DFT results

We ran transition-state theory on r2SCAN+rVV10 on the reaction O-H* + Ru(EtCp)(NC4H4) → O-Ru(EtCp)* + pyrrole (Ru(EtCp)(NC4H4) = (ethylcyclopentadienyl)(pyrrolyl)ruthenium) at a full inhibitor layer of bis(dimethylamino)dimethylsilane (bound by SiMe2(NMe2)2 + H* → SiC4H12N* + C2H7N; 2.1 per nm²) on amorphous SiO2 with 4.1 OH per nm² (1.45 nm² cell, gas at 10 Pa) (remark: not checked against measurements; no saddle was found; one patch of a glass that a learned potential made; the products lie above the transition state; the slab has a lower form; with estimated vibrations) and found that its log10 of the net rate per site in s⁻¹ at 150 °C, for this reaction in the absence of competing ones is -11.6, its log10 of the net rate per site in s⁻¹ at 250 °C, for this reaction in the absence of competing ones is -8.7 and its log10 of the net rate per site in s⁻¹ at 350 °C, for this reaction in the absence of competing ones is -6.7.
We ran transition-state theory on rev-vdW-DF2//r2SCAN+rVV10 on the reaction Ru(EtCp)* + H2 → RuH* + EtCpH on amorphous Si3N4 with 4.3 NH2 and 4.3 NH per nm², carrying the product of N-H* + Ru(EtCp)2 → N-Ru(EtCp)* + EtCpH (1.16 nm² periodic slab, gas held at 10 Pa) (remark: not checked against measurements; a structure isn't fully relaxed; its edge-sharing tetrahedra may be unusually reactive; one patch of a glass that a learned potential made; the precursor's own reaction is doubtful; the product can fall back, so it assumes a further step that takes 1 s; the slab has a lower form; with estimated vibrations) and found that its log10 of the net rate per site in s⁻¹ at 150 °C, for this reaction in the absence of competing ones is -19.3, its log10 of the net rate per site in s⁻¹ at 250 °C, for this reaction in the absence of competing ones is -17.8, its log10 of the net rate per site in s⁻¹ at 350 °C, for this reaction in the absence of competing ones is -16.8 and its log10 of the net rate per site in s⁻¹ at 450 °C, for this reaction in the absence of competing ones is -14.7.
We ran transition-state theory on rev-vdW-DF2//r2SCAN+rVV10 on the reaction [C6H15O3Si]* + Hf(OtBu)4 → OtBu* + [C6H15O3Si]Hf(OtBu)3* (Hf(OtBu)4 = tetrakis(tert-butoxo)hafnium) at a full inhibitor layer of trimethoxy(propyl)silane (bound by Si(nPr)(OMe)3 → SiC6H15O3* + ½ H2; 1.9 per nm²), less one molecule per cell, on clean (0001) surface of ruthenium (1.57 nm² periodic slab, gas held at 10 Pa) (remark: not checked against measurements; an unconfirmed saddle; other bonds change too; with estimated vibrations) and found that its log10 of the net rate per site in s⁻¹ at 150 °C, for this reaction in the absence of competing ones is -20.3, its log10 of the net rate per site in s⁻¹ at 250 °C, for this reaction in the absence of competing ones is -17.4 and its log10 of the net rate per site in s⁻¹ at 350 °C, for this reaction in the absence of competing ones is -15.4.